crystal	symmetry	system	method	result
ScCo4Sb2	P42/mnm	-	PBEsol	elastic stiffness constant C13 119.8 GPa; elastic stiffness constant C33 222.2 GPa; elastic stiffness constant C44 72.65 GPa; maximum site-projected spin moment 0.786 μ_B; Voigt-Reuss-Hill Poisson ratio ν_VRH 0.343; vL (polycrystal) 5.008 km s⁻¹
orthorhombic Cu4Mg2SiGeSe4S4	Amm2	-	PET-OMAD-S+D3(BJ) (machine-learned potential)	transverse sound velocity vt of the polycrystalline aggregate 2.276 km s⁻¹; Debye temperature (elastic) 283.8 K
tetragonal Ta2NbSi2	P4/mbm	-	r2SCAN	density of states N(E) averaged over approximately EF ± 0.4 eV 0.514 states/eV per atom
rhombohedral TaNb2Co9	R-3m	(0001) surface, 12.3 Å thick	r2SCAN	surface energy per unit area 2.24 J m-2
orthorhombic Ba4SO3	Cmce	-	r2SCAN	excess enthalpy over a mechanical mixture of P63/mmc BaO and P63/mmc BaS 113.6 meV/atom
hexagonal Ti5Ge3	P6_3/mcm	-	HSE12s	density of states N(E) averaged over approximately EF ± 0.4 eV 0.450 states/eV per atom
rhombohedral BaMg2Ag4Zn	R-3m	-	SCAN+rVV10	density of states N(E) averaged over approximately EF ± 0.4 eV 0.400 states/eV per atom
hexagonal MgNi2In	P6_3/mmc	(10-10) surface, 11.1 Å thick	HSEsol	work function Φ 4.44 eV